With DFT-PBEsol, we obtain for hexagonal Ni2CdSi in No. 194 a heat of formation of -0.30 eV per atom.
With MACE-MPA-0 (machine-learned potential), we obtain for L12 InLa3 a heat of formation of -0.31 eV per atom.
With DFT-PBEsol, we obtain for tetragonal ordered Sc0.6Al0.4N in No. 139 a heat of formation of -1.67 eV per atom.
Calculations on orthorhombic ordered YGa0.5Al0.5N2 in No. 25 with DFT (LDA) (remark: doubtful: it includes the strain energy of another functional's geometry) yield a heat of formation of -1.32 eV per atom.
With DFT-PBE, we obtain for In3Ga4P7 in R3m (remark: doubtful: it includes the strain energy of another functional's geometry) a heat of formation of -0.31 eV per atom.
With r2SCAN+D3(BJ), we obtain for trigonal SnSSe in No. 156 (remark: doubtful: it includes the strain energy of another functional's geometry) a heat of formation of -0.51 eV per atom.
With DFT (LDA), we obtain for rhombohedral Ga2AlScO6 in No. 146 a heat of formation of -2.86 eV per atom.
With DFT-PBE, we obtain for monoclinic ordered NiGe0.5Si0.5 in No. 4 a heat of formation of -0.21 eV per atom.
With DFT-PBE, we obtain for InSc3O6 in Cm a heat of formation of -2.95 eV per atom.
Calculations on Ag5FBr4 in I4/mmm with PET-MAD-S 1.6 (machine-learned potential) yield a heat of formation of -0.61 eV per atom.
Calculations on Sn2PbSeTe2 in P3m1 with DFT-PBE yield a heat of formation of -0.40 eV per atom.
With DFT-PBEsol, we obtain for trigonal Ti3SrBa2O9 in No. 164 a heat of formation of -3.23 eV per atom.